{"formula": "reaction SiHCl₃* → SiHCl₂* + Cl* on Ru/Si-terminated CsCl-type RuSi(110) precovered with 7.2 Cl per nm²", "case": "slab area 0.97 × 10⁻¹⁴ cm² per cell", "xc": "r²SCAN+rVV10//rev-vdW-DF2", "remark": "the same calculation in rev-vdW-DF2 missed its lab check on clean surfaces' barriers; the layer rearranges into a higher form than its reference, and a lower one may exist; an adsorbed state may be short-lived; the surface itself rearranges; DFT didn't follow the whole path", "reverse reaction barrier with respect to separately adsorbed products [eV]": 1.36}
{"formula": "dissociation of adsorbed H₂ into 2 H adatoms on Ir(211) at a Cp coverage of 2.2 nm⁻²", "case": "slab area 1.82 × 10⁻¹⁴ cm² per cell", "xc": "rev-vdW-DF2", "remark": "this method missed its lab check on clean surfaces' barriers; the saddle is mainly another motion than the bond's breaking", "reverse reaction barrier with respect to separately adsorbed products [eV]": 1.14}
{"formula": "decomposition of SiH₃Cl* to SiH₂Cl* + H* over silicon-terminated tetragonal WSi₂(112) with preadsorbed chlorine (8.0 atoms/nm²)", "case": "slab area 1.24 × 10⁻¹⁴ cm² per cell", "xc": "r²SCAN+rVV10//rev-vdW-DF2", "remark": "the same calculation in rev-vdW-DF2 missed its lab check on clean surfaces' barriers; the surface itself rearranges; the layer rearranges into a lower form than its reference; the layer rearranges into a higher form than its reference, and a lower one may exist; the layer has a lower arrangement that the search missed; may include a further rebuilding of the surface", "reverse reaction barrier with respect to separately adsorbed products [eV]": 1.57}
{"formula": "dissociation of adsorbed CH₃CH₂I into adsorbed CH₃CHI and H on CH₂CHCH₂-precovered Rh(111) (3.0 CH₂CHCH₂ per nm²)", "case": "slab area 1.01 × 10⁻¹⁴ cm² per cell", "xc": "rev-vdW-DF2", "remark": "this method missed its lab check on clean surfaces' barriers; the layer rearranges into a higher form than its reference, and a lower one may exist; an adsorbed state may be short-lived; the barrier may be too high, as the path starts above the reactants' lowest state", "reverse reaction barrier with respect to separately adsorbed products [eV]": 0.70}
{"formula": "Al₃Ta(110) surface reaction N(CH₃)₂* → CH₃NCH₂* + H* (Al-terminated slab, 17.2 at./nm² of preadsorbed Al)", "case": "slab area 1.4 × 10⁻¹⁴ cm² per cell", "xc": "rev-vdW-DF2", "remark": "this method missed its lab check on clean surfaces' barriers; the surface itself rearranges; the barrier may be too high, as the path starts above the reactants' lowest state; the saddle has no imaginary mode on a rigid slab", "reverse reaction barrier with respect to separately adsorbed products [eV]": 0.97}
{"formula": "the reaction SiH3CH3* → SiH2CH3* + H* on Si-terminated Mo3Si(110) precovered with 7.4 Br per nm²", "case": "1.35 nm² cell", "xc": "RPBE//rev-vdW-DF2", "remark": "the layer rearranges into a higher form than its reference, and a lower one may exist", "reverse reaction barrier with respect to separately adsorbed products [eV]": 0.79, "apparent activation energy relative to the gas-phase reactant [eV]": 1.94}
{"formula": "the reaction O2* → 2 O* on Ru(10-15) precovered with 2.4 Me-amd per nm²", "case": "1.69 nm² cell, Me-amd: N,N'-dimethylacetamidinate", "xc": "r²SCAN+rVV10//rev-vdW-DF2", "remark": "the same calculation in rev-vdW-DF2 missed its lab check on clean surfaces' barriers", "reverse reaction barrier with respect to separately adsorbed products [eV]": 3.82}
{"formula": "reaction AlH(CH₃)₂* → Al(CH₃)₂* + H* on Al-terminated Al₃Ti(110) precovered with 3.6 N(CH₃)₂ per nm²", "case": "slab area 1.4 × 10⁻¹⁴ cm² per cell", "xc": "r²SCAN+rVV10//rev-vdW-DF2", "remark": "the same calculation in rev-vdW-DF2 missed its lab check on clean surfaces' barriers; the layer rearranges into a higher form than its reference, and a lower one may exist; an adsorbed state may be short-lived; only an estimate, as no saddle converged; the top lies below the separated reactants or products", "reverse reaction barrier with respect to separately adsorbed products [eV]": 0.17}
{"formula": "the reaction SiH2Cl2* → SiHCl2* + H* on Si-terminated IrSi(011) (axes b < a < c) precovered with 5.1 F per nm²", "case": "1.57 nm² cell", "xc": "RPBE//rev-vdW-DF2", "reverse reaction barrier with respect to separately adsorbed products [eV]": 0.97}
{"formula": "the reaction NH* + O* → OH* + N* on Si-terminated CoSi2(111) precovered with 5.4 SiCl per nm²", "case": "1.12 nm² cell", "xc": "r²SCAN+rVV10//rev-vdW-DF2", "remark": "the same calculation in rev-vdW-DF2 missed its lab check on clean surfaces' barriers; the surface itself rearranges; the products may have a lower form, or attract; only an estimate, as no saddle converged; the top lies below the separated reactants or products", "reverse reaction barrier with respect to separately adsorbed products [eV]": -0.32}
{"formula": "the reaction SiH3CH3* → CH3* + SiH3* on Si-terminated TaSi2(10-12) precovered with 3.9 N(CH3)2 per nm²", "case": "1.53 nm² cell", "xc": "RPBE//rev-vdW-DF2", "remark": "the surface itself rearranges; the layer rearranges into a higher form than its reference, and a lower one may exist; only an estimate, as no saddle converged", "reverse reaction barrier with respect to separately adsorbed products [eV]": 2.53}
{"formula": "bond scission in SiH₃CH₃* to give CH₃* and SiH₃* on Si-terminated NbSi₂(101̄2) with a pre-existing Br adlayer of 6.5 atoms per nm²", "case": "slab area 1.53 × 10⁻¹⁴ cm² per cell", "xc": "r²SCAN+rVV10//rev-vdW-DF2", "remark": "the same calculation in rev-vdW-DF2 missed its lab check on clean surfaces' barriers; the surface itself rearranges; the layer rearranges into a higher form than its reference, and a lower one may exist", "reverse reaction barrier with respect to separately adsorbed products [eV]": 1.58, "apparent activation energy relative to the gas-phase reactant [eV]": 1.55}
{"formula": "the reaction SiH3CH3* → CH3* + SiH3* on Si-terminated C54-TiSi2(111) precovered with 17.6 Ti per nm²", "case": "1.36 nm² cell", "xc": "rev-vdW-DF2", "remark": "this method missed its lab check on clean surfaces' barriers; the program warned about an electronic state; an adsorbed state may be short-lived; the barrier may be far too high, as the path may not begin at the reactant's lowest pose; the path may rise further; only an estimate, as no saddle converged; further bonds break past the saddle", "reverse reaction barrier with respect to separately adsorbed products [eV]": 2.22}
{"formula": "dissociation of adsorbed AlH(CH₃)₂ into adsorbed AlH(CH₃) and CH₃ on the Al/Rh-terminated RhAl(110) surface bearing 3.0 PF₃ per nm²", "case": "slab area 1.01 × 10⁻¹⁴ cm² per cell", "xc": "rev-vdW-DF2", "remark": "this method missed its lab check on clean surfaces' barriers; a bond is so stretched that an adsorbate may be little more than its pieces; the layer rearranges into a higher form than its reference, and a lower one may exist", "reverse reaction barrier with respect to separately adsorbed products [eV]": 0.67}
{"formula": "surface step SiH₃Cl* → SiH₂Cl* + H* on the Ni termination of δ-Ni₂Si(100) (cell axes b < a < c) covered beforehand with 5.7 CO per nm²", "case": "slab area 1.05 × 10⁻¹⁴ cm² per cell", "xc": "RPBE//rev-vdW-DF2", "remark": "the layer rearranges into a higher form than its reference, and a lower one may exist; the top lies below the separated reactants or products", "reverse reaction barrier with respect to separately adsorbed products [eV]": -0.03, "apparent activation energy relative to the gas-phase reactant [eV]": -0.41, "transition-state destabilization relative to the clean surface, both energies referenced to the gas (positive = less stable) [eV]": 0.61}
{"formula": "reaction (Cp)* → cyclo[CCHCHCHCH]* + H* on Si-terminated PtSi(011) (axes b < a < c) precovered with 15.8 Si per nm²", "case": "slab area 1.58 × 10⁻¹⁴ cm² per cell", "xc": "optB88-vdW//rev-vdW-DF2", "remark": "the same calculation in rev-vdW-DF2 missed its lab check on clean surfaces' barriers; the surface itself rearranges; the layer rearranges into a lower form than its reference; an adsorbed state may be short-lived; the search may have missed a lower arrangement of the layer", "reverse reaction barrier with respect to separately adsorbed products [eV]": 1.83}